First-principles data

Formula; Space group; Method; Bulk modulus [GPa]
Y2Ni4ZnGe3; P-4m2; DFT (r2SCAN); 133
rhombohedral ZnMnTeSe; R3m; r2SCAN+rVV10; 53